Calculated properties

gallium zinc oxide (amorphous, 1 Ga per 1 Zn), O atom (bonded to 1 Ga and 3 Zn; 3.63 Å from the defect) at an O vacancy (charge +2; the missing O was bonded to 2 Ga and 1 Zn; nearest metals Ga at 3.0 Å, Zn at 3.0 Å, Ga at 3.0 Å, Ga at 3.0 Å and Ga at 3.7 Å) by r²SCAN (remark: not checked against measurements; a learned potential made the glass; includes a lasting rearrangement of the glass; without the cell's charged background, about 0.2 eV higher per unit of positive charge; with the core hole its sign may differ) => O 1s XPS binding energy shift (initial-state approximation) referenced to the mean of all O sites in the defect-free film 0.65 eV, initial-state ΔBE(O 1s) vs. the same atom without the defect 0.04 eV
AlN, substitutional beryllium impurity at the aluminum site adjacent to a nitrogen vacancy, -1 charge state, S = 1/2, symmetry close to Cs by DD-PBE0 on HSE06 geometries => integrated spin density summed over all Al sites 0.71 electrons, integrated spin density summed over all Be sites 0.01 electrons, integrated spin density summed over all N sites 0.28 electrons
(110) surface of molybdenum with a 2×1 superstructure of oxygen in threefold hollows at half-monolayer coverage, O atom (in ClMoO2; bonded to Mo, and to Mo of the surface) of the adsorbed product of the step MoO2Cl2 → MoO2Cl* + Cl*, adsorbed at a surface density of 0.89 × 10¹⁴ per cm² by r2SCAN+rVV10 (remark: the product may have lower forms) => interatomic distance between bonded O and Mo atoms 1.75 Å, O–Mo(surf) bond length 2.18 Å, vertical distance above the highest heavy atom of the adsorbate-free surface 1.1 Å
amorphous In-Ga-Zn oxide (In:Ga:Zn = 1:2:1), O atom (bonded to 2 In and 1 Ga; 2.58 Å from the defect) at interstitial H (charge -1; as H on metal; nearest metals Ga at 1.6 Å, Ga at 1.8 Å, Ga at 2.8 Å, In at 3.0 Å and Ga at 3.2 Å) by LAK on r2SCAN geometries (remark: such values missed their lab check; a learned potential made the glass; usually not the lowest form at this charge) => ¹⁷O quadrupole coupling constant (C_Q) 4.49 MHz
clean ($\bar{1}$11)-oriented monoclinic ZrO$_2$ surface, C atom (bonded to O and W; one of 5 alike) of intact adsorbed W(CO)6, adsorbed at a surface density of 0.75 × 10¹⁴ per cm² by r2SCAN ΔSCF on r2SCAN+rVV10 geometries (remark: its lab check passed, but had no case like this) => BE(C 1s) relative to E$_{vac}$ of the surface prior to adsorption (single-line experimental calibration) 291.42 eV
Al$_3$Ti (space group I4/mmm, #139), freestanding (112) thin film (t = 0.91 nm), Al3Ti-type (D0₂₂), slab of 4 atomic layers by r²SCAN (remark: magnetic here, unlike the bulk, perhaps spuriously) => relaxed d_1,2 (top layer = 1) 2.276 Å, relaxed d_2,3 (top layer = 1) 2.303 Å, relaxed d_3,4 (top layer = 1) 2.276 Å
Pca2_1 Hf$_{0.5}$Zr$_{0.5}$O$_2$(111) ferroelectric capacitor with Rh(111) electrodes under short-circuit boundary conditions, 6 cation planes thick, ordered alloy, fcc Rh strained to fit the film, abrupt single-domain model, polarization counted from cubic fluorite, with 1/2 O removed and 1/2 F added for each outermost cation at its top interface by RPBE on r2SCAN+rVV10 geometries (remark: not checked against measurements; such voltages were far off in lab checks, mostly with the wrong sign) => top-minus-bottom electron barrier asymmetry at D = 0, expressed as a voltage -0.20 V
GaN, substitutional manganese impurity at the gallium site adjacent to interstitial nitrogen, charge -1, spin 2, about Cs symmetry, nucleus: Ga with 4 N at 1.85 to 1.94 Å, 3.36 Å from the atom with the most spin, mean of 2 alike by PBEsol on HSE06 geometries (remark: the isotropic part lacks core polarization) => gallium-69 contact hyperfine constant 22.1 MHz, Ga-69 dipolar hyperfine constant A$_{dip}$ (A∥ = A$_{iso}$ + 2A_dip) 1.12 MHz
gaseous Fe(CO)4(CNMe), name: tetracarbonyl(methyl isocyanide)iron by binary-encounter-Bethe (BEB) theory on G0W0 levels//ωB97X-D3(BJ) (remark: not checked against measurements) => maximum total electron-impact ionization cross section 22.8 Å², electron energy at the peak of the ionisation cross section 92 eV
NbSi$_2$ (space group P6$_2$22, #180), interstitial boron ($\mathrm{B_{i}}$) diffusion, highest-D direction, (001) in-plane by PBEsol + harmonic transition-state theory on rescaled r2SCAN geometries and vibrations (remark: not checked against measurements) => base-10 logarithm of the diffusivity D (m²/s) at 100 °C -35.2, base-10 logarithm of the diffusivity D (m²/s) at 400 °C -22.0, base-10 logarithm of the diffusivity D (m²/s) at 800 °C -15.9, diffusion E$_a$ (local Arrhenius slope, 400 °C) 2.18 eV, log₁₀ of the diffusivity prefactor in m²/s at 400 °C -5.7
α-cristobalite SiO$_2$(101) with 4.9 F per nm², after adding 3.7 HF per nm², recoil ejection of SiF2(OH) from the surface, COM kick to SiF$_2$(OH) along the outward normal, E$_{recoil}$ = 13.49 eV, 1 Si-O bond to slab, group's Si at depth 1.03 Å from topmost atom, A$_{cell}$ = 1.63 nm², T = 0 K, one run by r2SCAN molecular dynamics => net potential-energy increase ΔE$_p$ after 124.43 fs 10.88 eV
P_In near the pseudomorphic In$_{0.5}$Ga$_{0.5}$As/InP(001) heterointerface, 1.0 Å deep in InP from interface 1, site coordinated by 2 As and 2 P by HSE (remark: one site in one model; this method missed its lab check) => disproportionation energy U_eff for 2 D^q → D^(q+1) + D^(q−1), q = +1 0.16 eV, disproportionation energy U_eff for 2 D^q → D^(q+1) + D^(q−1), q = 0 0.62 eV
a 4-atom Zn cluster on bare TiN(100), unreacted with the surface by RPBE (remark: the same calculation in r2SCAN+rVV10 missed its lab check; the program warned about an electronic state) => relative energy of the upright or heaped isomer with respect to the flat-lying isomer -0.27 eV
a shorted capacitor of wurtzite AlN (0001) between RuAl(110) electrodes, 8 cation planes thick, CsCl-type RuAl strained to fit the film, abrupt single-domain model, polarized from bottom to top, with one N moved from the film's outermost layer into the electrode at the top interface, one per 83 Å², neutral cell by LDA on r2SCAN+rVV10 geometries (remark: not checked against measurements; the electrode is strained by up to 6.2%; an electrode reconstructed) => energy cost of moving the N atom from the film into the electrode 2.51 eV
gas-phase dissociation PdF(hfac) → Pd(hfac) + F, hfac: hexafluoroacetylacetonato by r2SCAN-D4//ωB97X-D3(BJ) (remark: not checked against measurements) => bond strength (BDE, 0 K) 3.53 eV
β-Ga$_2$O$_3$, substitutional calcium impurity at the gallium site adjacent to a substitutional hafnium impurity at the gallium site, most stable configuration of each charge state by r²SCAN (remark: not checked against measurements) => relaxation volume ΔV$_{rel}$ of the 0 charge state 20.2 Å^3, rate of change of formation energy with (001) in-plane biaxial tensile strain at charge 0 -334 meV/%, strain derivative of the defect formation energy under uniaxial tension along [100], charge state 0 -70 meV/%
Si$_2$CN$_4$ (space group Aea2, #41), substitutional rhodium impurity at the carbon site by r²SCAN (remark: the spin is unsure) => on-site magnetic moment of Rh in the -4 charge state, integrated over the PAW sphere 0.47 μ_B
A-La$_2$O$_3$, substitutional germanium impurity at the lanthanum site adjacent to an oxygen vacancy, charge +1, on the O site with 4 La at 2.37 to 2.45 Å, atom: O with 5 La at 2.41 to 2.77 Å, 3.5 Å from the defect by PBEsol ΔSCF on r2SCAN geometries (remark: such values missed their lab check) => ΔE$_B$(O 1s) relative to the same site in the perfect lattice -0.14 eV, O 1s binding energy minus its site-averaged value in the defect-free lattice -0.40 eV
Si(100)-(2×1), with one Cl on each dimer atom, etch step (*Ge)(*Si)(*SiCl)SiCl + Cl(g) → (*Si)(*SiCl)SiCl2 + *Ge• (Cl• breaking the Si-Ge back bond, from the Si side; Ge in place of one of the site's Si neighbours), 1.18 nm² cell by rev-vdW-DF2//r2SCAN+rVV10 (remark: not checked against measurements; without the halogen atom's spin-orbit coupling) => adsorption energy before reaction (negative if bound) -0.41 eV
α-Al$_2$O$_3$, substitutional hafnium impurity at the aluminum site adjacent to an oxygen vacancy, charge 0, spin 1/2, about C1 symmetry, nucleus: Al with 5 O at 1.81 to 2.02 Å, 2.69 Å from the atom with the most spin by DD-PBE0 on HSE06 geometries => ²⁷Al C$_Q$ -7.44 MHz, net spin within the atom's Voronoi cell 0.143 electrons
bare monoclinic HfO2(-111), F atom (in F5W; bonded to W, and to Hf of the surface; F-W 1.98 Å, F-surface Hf 2.17 Å) of the adsorbed product of the step WF6 → WF5* + F*, coverage 0.76 per nm² by r2SCAN on r2SCAN+rVV10 geometries (remark: the product may have lower forms) => ground-state Bader charge of F -0.68 e, Bader charge on F in the core-hole state, including the charge of the hole 0.00 e, Bader electrons gained by the adsorbate upon core-hole creation (overestimates the charge transfer) 0.28
H interstitial near the SiO$_2$/4H-SiC(1$\bar{1}$00) interface, d = 1.8 Å from interface 2 into a-SiO$_2$, bonding: 1 O (q = +1), 1 O (q = -1) by TASK (remark: one site in one model; involves a charge that breaks a bond of the interface's own; the H stays a proton, with its electrons on the stack's own atoms; the same calculation in HSE06 missed its lab check) => +1/0 trap level above the valence band edge of 4H-SiC 0.17 eV, 0/-1 trap level above the valence band edge of 4H-SiC 1.05 eV
Co interstitial in a-WO$_3$, charge: +2, configurational average over supercells by r²SCAN (remark: a learned potential made the glass) => Bader charge of Co at the transition state of migration 1.46 e, M$_{tot}$ (migration transition state) 3 μ_B, shortest interatomic distance to Co at the migration transition state 1.92 Å, glass strain energy at the top of the migration barrier 2.62 eV
SiC (space group P6$_3$mc, #186), copper on the silicon sublattice at a threading edge dislocation with b = 1/3⟨11-20⟩, 4H polytype, b = 1/3⟨11-20⟩, line direction [0001], slip plane (1$\bar{1}$00), lowest-energy core found, defect spacing 10.1 Å along the line by r²SCAN (remark: this method missed its lab check in Si; may not be converged with the cell's size; a better reconstructed core would probably bind less) => E$_b$ to the dislocation (q = -1, E$_b$ > 0 attractive) 2.93 eV, E$_b$ to the dislocation (q = 0, E$_b$ > 0 attractive) 2.82 eV
a-InGaZnO$_4$ at a low density of 4.75 g/cm³, O atom (bonded to 2 In and 1 Zn; 3.38 Å from the defect) at an O vacancy with one H 4.1 Å away (charge +1; as H on metal; the missing O was bonded to 2 Ga and 1 Zn; the metals nearest to the vacant site are Zn at 2.0 Å, Ga at 2.5 Å, Ga at 3.3 Å, In at 3.6 Å and In at 3.7 Å) by r²SCAN (remark: not checked against measurements; a learned potential made the glass; includes a lasting rearrangement of the glass; without the cell's charged background, about 0.2 eV higher per unit of positive charge; with the core hole its sign may differ) => O 1s XPS binding energy shift (initial-state approximation) referenced to the mean of all O sites in the defect-free film 0.07 eV, initial-state ΔBE(O 1s) vs. the same atom without the defect -0.19 eV
HfZrO$_4$ (space group Pc, #7), substitutional lanthanum impurity at the zirconium site adjacent to an oxygen vacancy, polar orthorhombic phase, Hf and Zr in alternate (001) planes, charge 0, spin 1/2, on the O site with 1 Hf and 2 Zr at a mean 2.11 Å, about C1 symmetry, nucleus: O with 2 Zr at 2.05 to 2.28 Å and 2 Hf at 2.13 to 2.25 Å, 5.48 Å from the atom with the most spin by PBEsol on HSE06 geometries => ¹⁷O isotropic hyperfine coupling constant -9.03 MHz, ¹⁷O anisotropic HFCC A$_{aniso}$ (A∥ = A$_{iso}$ + 2A_aniso) -1.73 MHz, ¹⁷O C$_Q$ -1.04 MHz, net spin within the atom's Voronoi cell 0.012 electrons
amorphous phase of In-Ga-Zn-O with 1:3:6 cation stoichiometry, O atom (bonded to 1 In and 2 Zn; to 1 In, 1 Ga and 2 Zn without the defect; 2.79 Å from the defect) at interstitial H (charge -1; as a hydroxyl; nearest metals Zn at 2.3 Å, Zn at 2.4 Å, Ga at 2.6 Å, Zn at 2.6 Å and In at 3.0 Å) by HSE06 on r2SCAN geometries (remark: such values missed their lab check; a learned potential made the glass; metals trap two of the electrons, and in HSE06 such forms are almost never as stable as charge +1; includes a lasting rearrangement of the glass) => ¹⁷O quadrupole coupling constant (C_Q) -3.84 MHz
W(110), with half a layer of O in threefold hollows (2×1), band of the skeletal bend at N bonded to two C and two W (mixed with the antisymmetric W-N stretch of N bonded to two C and two W; the lower in wavenumber of 2 such; one mode per cell) at the reacting site after the step SiMe3(NMe2) → SiMe3* + NMe2*, 1.1 nm² cell by rev-vdW-DF2 (remark: not checked against measurements; the product may have lower forms) => integrated IR absorption intensity per cell, polarised along the surface normal 0.0 km/mol
AlH3(N(CH3)3) adsorbed on Al-terminated RuAl(100) precovered with 13.0 F per nm², supercell area of 1.07 nm² by r2SCAN+rVV10//rev-vdW-DF2 (remark: the same calculation in rev-vdW-DF2 missed its lab check on clean surfaces; the layer rearranges into a higher form than its reference, and a lower one may exist; an adsorbed state may be short-lived) => adsorption energy, with more negative values meaning stronger binding -2.63 eV, change in adsorption energy relative to the clean surface (positive = weaker binding) -0.30 eV
diffusion of subsurface F toward the Si-terminated PtSi(011) surface, b < a < c, F coverage 1.3 nm⁻², from the lowest-energy site at 2.37–4.73 Å depth to that at ≤ 2.37 Å by BEEF-vdW + harmonic transition-state theory on rescaled rev-vdW-DF2 geometries and vibrations (remark: not checked against measurements) => log₁₀(k/s⁻¹) at 200 °C 0.8, log₁₀(k/s⁻¹) at 300 °C 2.9, log₁₀(k/s⁻¹) at 400 °C 4.4
amorphous Ga-Zn oxide (Ga:Zn = 1:5), Zn atom (bonded to 3 O and 1 H; to 4 O without the defect; 1.61 Å from the defect) at an O vacancy holding one H (charge +1; as H on metal; the missing O was bonded to 4 Zn; nearest metals Zn at 1.6 Å, Zn at 2.0 Å, Zn at 2.1 Å, Zn at 2.9 Å and Zn at 3.5 Å) by r²SCAN (remark: not checked against measurements; a learned potential made the glass; without the cell's charged background, about 0.2 eV higher per unit of positive charge; with the core hole its sign may differ) => Zn 1s XPS binding energy shift (initial-state approximation) referenced to the mean of all Zn sites in the defect-free film 0.58 eV, initial-state ΔBE(Zn 1s) vs. the same atom without the defect 0.43 eV
amorphous In-Ga-Zn oxide (In:Ga:Zn = 1:4:1), O atom (bonded to 2 In and 2 Ga; 2.80 Å from the defect) at an O vacancy (charge +2; the missing O was bonded to 1 In and 2 Ga; nearest metals In at 1.8 Å, Ga at 2.2 Å, Ga at 2.5 Å, In at 3.2 Å and Ga at 3.5 Å) by HSE06 on r2SCAN geometries (remark: such values missed their lab check; a learned potential made the glass; includes a lasting rearrangement of the glass) => ¹⁷O quadrupole coupling constant (C_Q) 4.69 MHz